L12 TiPd$_3$, Na-for-Ti substitution (Na$_{\mathrm{Ti}}$), 1-in-8 replacement / HSE06 / ΔE$_{sub}$: 1.36 eV
Ti$_8$C$_5$ (space group R$\bar{3}$m, No. 166), Ta-for-Ti substitution (Ta$_{\mathrm{Ti}}$) (3-fold site), 1-in-16 replacement / PBEsol / ΔE$_{sub}$: 0.22 eV
AgZnGa (space group I4mm, No. 107), Al-for-Zn substitution (Al$_{\mathrm{Zn}}$), 1-in-9 replacement / SOGGA11 (remark: doubtful: it includes the strain energy of another functional's geometry) / ΔE$_{sub}$: 0.02 eV
magnesium orthosilicate (Mg$_2$SiO$_4$) (space group P$\bar{3}$m1, No. 164), In-for-Si substitution (In$_{\mathrm{Si}}$), 1-in-6 replacement / PBEsol / ΔE$_{sub}$: 7.47 eV
cubic barium tin oxide, Li-for-Sn substitution (Li$_{\mathrm{Sn}}$), 1-in-8 replacement / PET-OMat-S (machine-learned potential) / ΔE$_{sub}$: 4.49 eV
PdNiAgIn2 (space group P3m1), Au substituting for Pd (next to 6 Ag, 2 In and 3 Ni), 1 in 6 / WC (remark: doubtful: it includes the strain energy of another functional's geometry) / ΔE$_{sub}$: 0.35 eV
FeIr4 (space group C2/m), Al substituting for Fe, 1 in 6 / r2SCAN / ΔE$_{sub}$: -1.25 eV
ordered In$_{0.625}$Al$_{0.375}$As (space group R3m, No. 160), Si-for-As substitution (Si$_{\mathrm{As}}$) (site 3 of 8), 1-in-24 replacement / LDA (remark: doubtful: it includes the strain energy of another functional's geometry) / ΔE$_{sub}$: 1.74 eV
Zr3SSe4Te (space group P3m1), I substituting for S, 1 in 4 / r2SCAN+D3(BJ) / ΔE$_{sub}$: 0.95 eV
ordered Sn$_{0.2}$Ge$_{0.8}$ (space group Cm, No. 8), Bi-for-Sn substitution (Bi$_{\mathrm{Sn}}$) (site 1 of 2), 1-in-6 replacement / PBEsol / ΔE$_{sub}$: 0.88 eV
Na2PSe3 (space group Cmce), Si substituting for P, 1 in 4 / SevenNet-0 (machine-learned potential) / ΔE$_{sub}$: -0.50 eV
InGaAsSb (space group P-4m2), Se substituting for As (next to 4 Ga), 1 in 8 / LDA (remark: doubtful: it includes the strain energy of another functional's geometry) / ΔE$_{sub}$: -0.15 eV
Au$_{10}$Zn$_2$Bi (space group P$\bar{1}$, No. 2), Al-for-Zn substitution (Al$_{\mathrm{Zn}}$) (site 1 of 2), 1-in-4 replacement / PBEsol / ΔE$_{sub}$: -0.65 eV
Mg$_2$OS (space group Pmmn, No. 59), Po-for-S substitution (Po$_{\mathrm{S}}$), 1-in-8 replacement / PET-MAD-S 1.6+D3(BJ) (machine-learned potential) / ΔE$_{sub}$: 3.42 eV
MgCu$_2$SiS$_3$Se (space group Cm, No. 8), Te-for-S substitution (Te$_{\mathrm{S}}$) (site 2 of 2), 1-in-12 replacement / r2SCAN / ΔE$_{sub}$: 1.41 eV
Y$_2$Pd$_5$Ag (space group I4/mmm, No. 139), Cu-for-Ag substitution (Cu$_{\mathrm{Ag}}$), 1-in-4 replacement / rev-vdW-DF2 (remark: doubtful: it includes the strain energy of another functional's geometry) / ΔE$_{sub}$: 0.02 eV
ordered PtSe$_{1.75}$Te$_{0.25}$ (space group P3m1, No. 156), As-for-Se substitution (As$_{\mathrm{Se}}$) (site 1 of 7), 1-in-21 replacement / r2SCAN-L (remark: doubtful: it includes the strain energy of another functional's geometry) / ΔE$_{sub}$: 0.27 eV
Y$_5$AuSe$_4$ (space group I4/m, No. 87), La-for-Y substitution (La$_{\mathrm{Y}}$) (next to 2 Au and 4 Se), 1-in-20 replacement / vdW-DF2 / ΔE$_{sub}$: -0.16 eV
Ca$_4$Rh$_3$H$_{12}$ (space group Im$\bar{3}$m, No. 229), O-for-H substitution (O$_{\mathrm{H}}$) (1-fold site), 1-in-24 replacement / PBEsol (remark: doubtful) / ΔE$_{sub}$: -3.44 eV
BaAg$_2$Bi$_2$ (space group P$\bar{1}$, No. 2), Zn-for-Ag substitution (Zn$_{\mathrm{Ag}}$) (6-fold site), 1-in-12 replacement / PBEsol / ΔE$_{sub}$: -0.06 eV
Ag$_3$Cu$_4$ (space group I4/mmm, No. 139), Pt-for-Ag substitution (Pt$_{\mathrm{Ag}}$) (12-fold site), 1-in-15 replacement / mBEEF (remark: doubtful: it includes the strain energy of another functional's geometry) / ΔE$_{sub}$: 0.01 eV
Ti$_2$SiN (space group P6$_3$/mmc, No. 194), Bi-for-Si substitution (Bi$_{\mathrm{Si}}$), 1-in-8 replacement / r2SCAN / ΔE$_{sub}$: 2.37 eV
PdPtGe (space group P6$_3$mc, No. 186), Al-for-Ge substitution (Al$_{\mathrm{Ge}}$), 1-in-12 replacement / optPBE-vdW (remark: doubtful: it includes the strain energy of another functional's geometry) / ΔE$_{sub}$: -1.15 eV
Sr$_2$Pt$_3$Sn (space group R$\bar{3}$m, No. 166), Na-for-Sr substitution (Na$_{\mathrm{Sr}}$), 1-in-8 replacement / HSE06 / ΔE$_{sub}$: 0.69 eV
In$_2$GaSb$_3$ (space group P2$_1$, No. 4), Cd-for-Ga substitution (Cd$_{\mathrm{Ga}}$), 1-in-4 replacement / r2SCAN+D3(BJ)-ATM (remark: doubtful: it includes the strain energy of another functional's geometry) / ΔE$_{sub}$: 0.58 eV
Ba$_2$Au$_2$SnAs (space group P$\bar{6}$m2, No. 187), Ga-for-As substitution (Ga$_{\mathrm{As}}$), 1-in-4 replacement / r2SCAN (remark: doubtful) / ΔE$_{sub}$: 1.23 eV
Mg$_3$CdSn$_2$O$_8$ (space group Imm2, No. 44), Cl-for-O substitution (Cl$_{\mathrm{O}}$) (next to 1 Cd, 2 Mg and 1 Sn), 1-in-16 replacement / PBEsol / ΔE$_{sub}$: 2.77 eV
GaAl$_2$PSb$_2$ (space group Cm, No. 8), As-for-P substitution (As$_{\mathrm{P}}$), 1-in-6 replacement / r2SCAN+SOC (remark: doubtful: it includes the strain energy of another functional's geometry) / ΔE$_{sub}$: 0.10 eV
TaNbW$_2$Se$_8$ (space group P3m1, No. 156), In-for-W substitution (In$_{\mathrm{W}}$) (site 2 of 2), 1-in-8 replacement / LDA (remark: doubtful: it includes the strain energy of another functional's geometry) / ΔE$_{sub}$: 4.15 eV
tetragonal MgLa₂MnC (space group P4/mmm), Ge substitutional on C, 1-in-6 replacement / PBEsol / ΔE$_{sub}$: 0.53 eV
Fr$_3$Cu$_3$As$_2$ (space group R$\bar{3}$m, No. 166), C-for-As substitution (C$_{\mathrm{As}}$), 1-in-8 replacement / HSE06 (remark: doubtful: it includes the strain energy of another functional's geometry) / ΔE$_{sub}$: 4.45 eV
In$_2$NP (space group Cm, No. 8), Se-for-P substitution (Se$_{\mathrm{P}}$) (site 3 of 3), 1-in-9 replacement / PBEsol / ΔE$_{sub}$: -0.50 eV